1. Ba2O8SnTi2 (C2/m, #12): HSE06 mean distance from the Ba site to its 6 nearest neighbours 2.659 Å
2. BaO2Ta (C2/m, #12): r2SCAN mean distance from the Ba site to its 6 nearest neighbours 2.774 Å